Task: estimate the r²SCAN ΔSCF result for a Ga atom (neighbours O at 1.80, 1.84, 1.88 and 1.89 Å; nearest metal Ga at 2.71 Å) in InGaZnO4 with an amorphous structure (defect-free, quenched sample 7) (remark: not checked against measurements; a learned potential made the glass).
Answer: Ga 2p binding energy relative to the average for gallium in the defect-free film 0.65 eV

Task: estimate the ωB97M(2)//PBE0-D3(BJ) result for the gas-phase reaction [ZnHF]2 → 2 ZnHF (remark: not checked against measurements).
Answer: ΔH_diss(298 K) 122.6 kJ mol⁻¹

Task: estimate the HSE06-D3(BJ)//r²SCAN+rVV10 with a ωB97M-V cluster correction result for the etch step (*Si)GeCl3 + *Si-Cl → *Si-*Si + GeCl4(g), where the two that stay were already bonded before the step (GeCl4 leaving, with a neighbour's Cl; once the site has reacted with 2 Cl2) on Si0.5Ge0.5(100)-(2×1), with one Cl on each dimer atom (at a site where one Ge atom starts bonded to Cl at 2.17, Cl at 2.17, Cl at 2.17, Si at 2.52 Å, 1.22 nm² cell) (remark: not checked against measurements; includes the strain of a crowded layer; one random arrangement of the alloy).
Answer: ΔE to the adsorbed final state, prior to desorption 0.03 eV

Task: estimate the scalar-relativistic ωB97M-V result for a single gas-phase pair of neutral Mn and Rh atoms (lowest electronic state found, relative to the separate atoms) (remark: not checked against measurements).
Answer: interatomic potential at 0.6 Å 997.7 eV, interatomic potential at 0.7 Å 540.5 eV, interatomic potential at 0.8 Å 305.1 eV, interatomic potential at 0.9 Å 179.1 eV, interatomic potential at 1 Å 107.5 eV and interatomic potential at 1.1 Å 64.41 eV

Q: What does rev-vdW-DF2 give for Ti atom adsorbed on the surface of a freestanding 1T-PtS2 monolayer?
A: The preferred charge state when the Fermi level lies at the middle of the band gap is 0.00 e.

Task: estimate the harmonic transition-state theory on r²SCAN+rVV10//rev-vdW-DF2 result for CCHCHC(O)CHC* → CHCHC* + CCHCO* on Ru(10-15) (remark: the same calculation in rev-vdW-DF2 missed its lab check on barriers).
Answer: log₁₀ of the forward rate constant k_f (s⁻¹) at 200 °C 8.3, log₁₀ of the forward rate constant k_f (s⁻¹) at 300 °C 9.2, log₁₀ of the forward rate constant k_f (s⁻¹) at 400 °C 9.9 and log₁₀(k_−1/s⁻¹), reverse step, per site with θ = 1 for each reacting adsorbate, T = 300 °C 3.9

Task: estimate the r2SCAN meta-GGA result for the C-N pair (interstitial C and interstitial N) in Cu (space group Fm-3m) (108-site supercell, 3.75 Å apart, sharing 1 host neighbour, C beside 6 Cu, N beside 6 Cu) (remark: not checked against measurements).
Answer: binding energy (positive for attraction) 0.141 eV

Q: What does r²SCAN+rVV10//rev-vdW-DF2 give for cyclo[CH(SiCl2)CHCHCHCH]* -> cyclo[CH(SiCl)CHCHCHCH]* + Cl* on Si-terminated Mo3Si(110) (remark: the same calculation in rev-vdW-DF2 missed its lab check)?
A: The reaction barrier measured from the adsorbed reactant is 0.59 eV.

Task: estimate the r²SCAN ΔSCF result for a metal with a share of the trapped electrons at interstitial H (charge -1; with two electrons trapped on metals) in amorphous In-Ga-Zn-O (In:Ga:Zn = 2:1:2) (remark: not checked against measurements; a learned potential made the glass; most sites may ionize in a larger cell; some sites aren't minima in HSE06; most sites include a lasting rearrangement of the glass; most sites are probably less stable than at charge +1).
Answer: 1σ width of the In 3d core-level shift (CLS) distribution for the 19 sites where that species is In 0.24 eV

Task: estimate the ωB97M-V//ωB97X-D3(BJ) result for the gas-phase fragmentation of the Ir(PH3)⁻ anion to Ir⁻ + PH3 (remark: not checked against measurements; a ground state's spin is unsure).
Answer: 0 K dissociation energy 1.07 eV

Q: What does ωB97M-V//r²SCAN+rVV10 give for the reaction O-AlMeCl* + H2O → O-AlCl(OH)* + CH4 (co-reactant's ligand exchange; following O-H* + AlMe2Cl → O-AlMeCl* + CH4; the grafted Al is bonded to one O and two OH of the surface) on (0001)-oriented α-Al2O3 with a hydroxylated surface, 15.3 bridge-bonded OH per nm² (1.37 nm² cell) (remark: not checked against measurements)?
A: The reactant adsorption energy (negative if bound) is -0.63 eV, the reaction energy after desorption of the gaseous product, relative to the separated reactants is -1.83 eV, the pre-desorption reaction energy, from separated reactants to adsorbed products is -2.04 eV and the desorption energy of the gas-phase product is 0.20 eV.

Q: What does r²SCAN + Boltzmann transport with a constant mean free path give for Nb2Te3 (space group C2/m) (r2SCAN structure, axes b < c < a) (remark: this method missed its lab check; without dispersion, so weakly bound layers or chains may lie too far apart; the mean Hall coefficient's sign depends on the scattering that is assumed; the bands' parts of the mean Hall coefficient nearly cancel, so unequal scattering could change even its sign; so anisotropic that a polycrystal's value can lie far from the mean)?
A: The directional mean of the ordinary Hall coefficient for ω_cτ ≪ 1 at 295 K (R_H < 0 for electrons) is 4.71 ×10⁻¹⁰ m³/C.

Task: estimate the HSE06 ΔSCF result for a Si atom (bonded to 4 Si at 2.36 to 2.52 Å; 3.5 Å from the defect's centre; 8.5 Å into the Si from the interface) at a Si vacancy (charge 0; 6.7 Å into the Si from the interface) in a stack of SiO2 on Si(110) (remark: atoms' shifts narrowly missed their lab check; one small model of the interface; the frozen core made Si's shifts 12% too large in test molecules).
Answer: Si 2p CLS vs. the same atom with the defect absent 0.19 eV

Q: What does transition-state theory on rev-vdW-DF2//r²SCAN+rVV10 (no better than guessing on published processes) give for the initial uptake of RuO4 after the inhibitor butyl(dimethylamino)dimethylsilane (100 Pa; a layer with a one-molecule gap in each cell wherever it stays) on bare TiN(100) versus amorphous SiO2 with 4.1 OH per nm² (precursor at 10 Pa) (remark: this method missed its lab check on sticking probabilities; first steps on ideal surfaces, not a film's selectivity; one patch of a glass that a learned potential made; the slab has a lower form; this approach missed its lab check on selectivity; uptake on SiO2 may be too high; uptake on TiN(100) may be too high)?
A: The decades of uptake selectivity, TiN(100) over SiO2, at 150 °C is 10.9 and the decades of uptake selectivity, TiN(100) over SiO2, at 250 °C is 9.8.

Q: What does r2SCAN meta-GGA give for an O atom (bonded to 2 In and 1 Ga; 3.11 Å from the defect) at an O vacancy holding one H (charge +1; as H on metal; the missing O was bonded to 1 In, 1 Ga and 1 Zn; nearest metals Ga at 1.9 Å, Zn at 2.3 Å, In at 2.6 Å, Zn at 3.0 Å and In at 3.5 Å) in amorphous In-Ga-Zn-O (In:Ga:Zn = 4:2:3) (remark: such values missed their lab check; a learned potential made the glass)?
A: The NQCC C_Q for ¹⁷O is 4.39 MHz and the EFG tensor asymmetry is 0.01.

Q: What does PBE0-D3(BJ)//ωB97X-D3(BJ) give for the gas-phase ion-pair process e⁻ + W(NH2)2 → W(NH2)⁺ + NH2⁻ + e⁻ (remark: not checked against measurements; a ground state's spin is unsure)?
A: The reaction threshold energy from thermochemistry at 0 K is 10.20 eV.

Q: What does r2SCAN meta-GGA give for the metal with the most spin at an O vacancy (charge +1) in amorphous gallium-zinc oxide (5:1 Ga:Zn) (remark: not checked against measurements; a learned potential made the glass; this method's Ga and In couplings were 30 to 70% too small in two measured radicals; the isotropic part lacks core polarization; such forms are almost never the stable ones; some sites may ionize in a larger cell; some sites aren't minima in HSE06)?
A: The isotropic ⁶⁹Ga hyperfine coupling (mean over 29 sites where that is Ga) is 2334 MHz, the isotropic ⁶⁹Ga hyperfine coupling (lowest of 29 sites where that is Ga) is 672 MHz, the isotropic ⁶⁹Ga hyperfine coupling (highest of 29 sites where that is Ga) is 4263 MHz, the scatter (1σ) of the isotropic ⁶⁹Ga hyperfine coupling (over 29 sites where that is Ga) is 984 MHz, the isotropic ⁶⁹Ga hyperfine coupling (mean over the 22 sites where it's bonded to 3 O) is 2460 MHz and the isotropic ⁶⁹Ga hyperfine coupling (mean over the 7 sites where it's bonded to 4 O) is 1937 MHz.

Task: estimate the DFT-LDA result for polar orthorhombic (Pca21) ZrO2 with Y on 12.5% of the cation sites and F on 6.25% of the anion sites (stress-free, one quasi-random Zr28Y4O60F4 cell, uniform polarization reversal with oxygen crossing the cation planes, through Pbcm) (remark: not checked against measurements).
Answer: ferroelectric switching barrier 130.3 meV per formula unit, relative energy of the reversed state (initial state = 0, dopants not redistributed) 1.8 meV per formula unit and spontaneous polarisation along c, taken as half the switched charge 63.4 μC cm⁻²

Task: estimate the RPA+rSE@PBEsol//r²SCAN+rVV10 result for acetic acid adsorbed on hydroxylated monoclinic ZrO2(-111), with 4.5 bridging OH per nm² (coverage 0.75 per nm², intact) (remark: not checked against measurements; at best metastable, as a reacted form is lower in r2SCAN+rVV10; a bond of the surface opens).
Answer: binding energy to the surface (negative if bound) -1.37 eV

Q: What does r2SCAN meta-GGA give for an O atom (bonded to 2 In and 2 Ga; 3.64 Å from the defect) at an O vacancy (charge 0; the missing O was bonded to 3 Ga; nearest metals Ga at 1.5 Å, Ga at 1.6 Å, Ga at 2.3 Å, In at 3.1 Å and Ga at 3.4 Å) in amorphous indium-gallium oxide (1:5 In:Ga) (remark: not checked against measurements; a learned potential made the glass; with the core hole its sign may differ)?
A: The initial-state chemical shift of the O 1s binding energy from its mean in the defect-free film is 0.05 eV and the ΔE_B(O 1s, initial state) with respect to the same site in the defect-free cell is -0.03 eV.

Q: What does LAK ΔSCF on r²SCAN geometries give for an O atom (neighbours Zn at 1.88 Å (which has 3 O), In at 2.10 Å (5 O), In at 2.17 Å (6 O); 2.61 Å from the defect) at interstitial H (charge -1; as H on metal; nearest metals In at 1.8 Å, In at 2.0 Å, Ga at 3.2 Å, In at 3.3 Å and Zn at 3.5 Å) in amorphous In-Ga-Zn-O (In:Ga:Zn = 10:1:1) (remark: not checked against measurements; a learned potential made the glass; usually not the lowest form at this charge; without the cell's charged background, about 0.2 eV higher per unit of positive charge)?
A: The O 1s binding energy relative to the average for oxygen in the defect-free film is -0.58 eV.

Q: What does DD-PBE0 on HSE06 geometries give for the V_O–Al_Ti complex in rutile titania (space group P42/mnm) (charge 0, spin 1/2, about C1 symmetry, nucleus: O with 3 Ti at 1.86 to 2.00 Å, 2.0 Å from the atom with the most spin) (remark: the sign means little, as η is near 1)?
A: The eQV_zz/h at the ¹⁷O nucleus is 1.07 MHz.

Q: What does r2SCAN meta-GGA give for an O atom (neighbours In at 2.08 Å (which has 4 O), In at 2.19 Å (4 O), In at 2.24 Å (5 O), In at 2.29 Å (7 O); 2.55 Å from the defect) at an O vacancy (charge 0; the missing O was bonded to 3 In; nearest metals In at 1.8 Å, In at 1.8 Å, In at 2.5 Å, In at 3.4 Å and In at 3.7 Å) in In2O3 with an amorphous structure (remark: such values missed their lab check; a learned potential made the glass)?
A: The NQCC C_Q for ¹⁷O is -3.37 MHz and the EFG tensor asymmetry is 0.52.

Task: estimate the r²SCAN+rVV10//rev-vdW-DF2 result for the reaction Mo((CH3)3CN)2(N(CH3)2)2(g) + 2 SiH2I2(g) → MoSi2(s) + (CH3)3CNH2(g) + CH3C(CH2)CH3(g) + 2 CH3NCH2(g) + 1/2 H2(g) + 1/2 N2(g) + 4 HI(g) (remark: this method missed its lab check, putting depositions too far uphill).
Answer: reaction energy without zero-point or thermal corrections 3.58 eV, free energy change of the reaction at 200 °C, 1 bar of each gas -0.88 eV, free energy change of the reaction at 300 °C, 1 bar of each gas -1.70 eV and free energy change of the reaction at 400 °C, 1 bar of each gas -2.52 eV

Task: estimate the harmonic transition-state theory on optB88-vdW//rev-vdW-DF2 result for the reaction CH2CN* → CHCN* + H* on W(110) (remark: the same calculation in rev-vdW-DF2 missed its lab check on barriers).
Answer: log₁₀ of the forward rate constant k_f (s⁻¹) at 200 °C 4.8, log₁₀ of the forward rate constant k_f (s⁻¹) at 300 °C 6.2, log₁₀ of the forward rate constant k_f (s⁻¹) at 400 °C 7.2 and log₁₀(k_−1/s⁻¹), reverse step, per site with θ = 1 for each reacting adsorbate, T = 300 °C 4.0

Q: What does CCSD(T)//ωB97X-D3(BJ) give for the process RuF2(CO)2(g) + e⁻ → RuF(CO)2(g) + F⁺(g) + 2e⁻ (remark: not checked against measurements; a ground state's spin is unsure)?
A: The reaction threshold energy from thermochemistry at 0 K is 20.63 eV.

Task: estimate the transition-state theory on r²SCAN+rVV10 result for the reaction MoF6 → MoF5* + F* (with one of the surface's O pulled off it and onto the Mo in the product's settled form) on amorphous HfO2 with 6.7×10¹⁴ OH/cm² (1.19 nm² cell, gas at 10 Pa) (remark: this method missed its lab check on sticking probabilities; a higher saddle may lie on the way; includes a rearrangement of the surface; one patch of a glass that a learned potential made; other bonds change too).
Answer: Arrhenius activation energy of the surface reaction starting from the adsorbed state at 250 °C 0.47 eV, log10 A (s⁻¹), reaction from the adsorbed state, 250 °C 12.3 and log10 of the forward rate constant from the adsorbed state (s⁻¹) at 250 °C 7.9

Q: What does DFT (PBEsol) give for randomly placed S atoms on N sites in Ta2N (space group P-3m1) (3.0 per 100 lattice sites, or 9% of the N sites)?
A: The shortest S–S distance is 2.80 angstrom, the shortest S–N distance is 3.05 angstrom, the shortest S–Ta distance is 2.31 angstrom, the shortest N–N distance is 3.02 angstrom, the shortest N–Ta distance is 2.11 angstrom and the shortest Ta–Ta distance is 2.65 angstrom.

Q: What does r²SCAN with semicore states give for the 60 Zn atoms in amorphous gallium-zinc oxide (1:5 Ga:Zn) (defect-free, quenched sample 2) (remark: such values missed their lab check; a learned potential made the glass)?
A: The avg. ⁶⁷Zn QCC magnitude (C_Q, all sites) is 23.2 MHz, the average absolute ⁶⁷Zn NQCC (C_Q) across the 4 sites bonded to 3 O atoms is 55.2 MHz, the average absolute ⁶⁷Zn NQCC (C_Q) across the 50 sites bonded to 4 O atoms is 21.4 MHz and the average absolute ⁶⁷Zn NQCC (C_Q) across the 6 sites bonded to 5 O atoms is 17.2 MHz.

Q: What does r²SCAN+rVV10 give for the reaction SiH4(g) → SiH3* + H* (dissociative adsorption; SiH3 goes to the Al atom and H to the N atom) at two top atoms that surface each other across a trough (bare Al and bare N) on unpassivated clean AlN(10-10) surface (1.23 nm² cell) (remark: not checked against measurements)?
A: The reactant adsorption energy (negative if bound) is -0.55 eV and the E_rxn (product vs. separated reactants) is -1.58 eV.

Task: estimate the ωB97M-V//r²SCAN+rVV10 result for the reaction Zr(CH3)3* + F* → Zr vacancy + ZrF(CH3)3(g) at a top Zr atom (originally bonded to 6 F) on amorphous ZrF4 model (1.39 nm² cell) (remark: not checked against measurements; one site of one small amorphous model).
Answer: ΔE_des of the etch product 2.38 eV

Task: estimate the r²SCAN-D4/SMD//B3LYP-D4 result for the aqueous Si-N bond-breaking etch reaction between two HF molecules and the Si(OH)3-NH2 cluster model of SiN_x (3 further explicit waters, etchant at 1 mol/L, its parts already together, associative path) (remark: this method missed its lab check).
Answer: Gibbs energy change ΔG for forming the prereaction complex from the separated reactants at 25 °C -16.3 kJ mol⁻¹, free energy of TS1 (Si–F formation with H transfer) relative to the isolated reactants at 25 °C -10.7 kJ mol⁻¹, G_rel of the intermediate (adduct, 25 °C, separated reactants as reference) -49.2 kJ mol⁻¹, ΔG of TS2 vs. separated reactants (Si–N cleavage, 25 °C) -33.2 kJ mol⁻¹ and ΔG(separated reactants → product complex) at 25 °C -85.9 kJ mol⁻¹